First-principles data

| Formula | Symmetry | Case | Functional | Electron affinity (EA) [eV] |
|---|---|---|---|---|
| orthorhombic Ba2MgP2 (1 0 0) | Cmc2_1, orthorhombic | film thickness 4.4 Å | PBEsol | 1.35 |
| monoclinic MgCdTe2 (0 1 0) | Cm, monoclinic | film thickness 11.4 Å | HSE03 | 3.46 |
| trigonal SrZnO2 (10-10) | P3_121, trigonal | film thickness 16.3 Å | LDA | 1.88 |
| Sn3Te2S4 | - | sheet | PBEsol | 5.17 |
| monoclinic K2SnBr4 (1 1 0) | C2/m, monoclinic | film thickness 8.1 Å | mBEEF | 2.85 |
| trigonal BiGaTeO6 (11-20) | P312, trigonal | film thickness 7.8 Å | r2SCAN | 4.86 |
| trigonal CaSn2Te3 (11-20) | P-3m1, trigonal | film thickness 4.5 Å | HSE06 | 2.97 |
| monoclinic BaVAs2O8 (1 0 0) | C2/m, monoclinic | film thickness 8.2 Å | r2SCAN | 5.91 |